Calculated properties

At the DFT (PBEsol) level, Li2NbO6Sb in R-3 shows a mean electron effective mass of 0.73 electron masses.